Calculated properties

| formula | space group | method | remark | total magnetic moment per atom [Bohr magnetons per atom] |
|---|---|---|---|---|
| MnP-type PdSi | Pnma | PBEsol | - | 0.00 |
| Cs2SnF6 | P-3m1, trigonal | r2SCAN | - | 0.00 |
| Ag2Zn2Mo3O12 | P1 | r²SCAN+U | - | 0.00 |
| ScZrMnNi3 | R3m, rhombohedral | r2SCAN | - | 0.51 |
| KBa3Ga5Se10Cl2 | P1, triclinic | r²SCAN+rVV10 | - | 0.00 |
| BiScO2 | P63/mmc | r2SCAN | - | 0.00 |
| Mg3BeSe4 | I-42m, tetragonal | HSE06+D3 | - | 0.00 |
| Hf3Zn2Ga10Al | C2 | r²SCAN+rVV10 | - | 0.00 |
| Cr8Hf7MoF48 | I4/mmm, tetragonal | PBE0 | the magnetic order is undecided | 0.22 |
| Ta5Mo | P4/mmm, tetragonal | r2SCAN | - | 0.00 |
| La16CdNi7Ir8O48 | P-1, triclinic | r²SCAN+U | the magnetic order is undecided | 0.00 |
| La5YS8 | I-4 | r²SCAN+rVV10 | - | 0.00 |
| Ag2CdZn3Ga2S8 | P1, triclinic | HSE06 | - | 0.00 |
| Ni3TeSe | R3, rhombohedral | r²SCAN+rVV10 | - | 0.00 |
| Ba4B11O20F | Cmc21, orthorhombic | r2SCAN | - | 0.00 |
| Pd16B3 | C2/c | r2SCAN | - | 0.00 |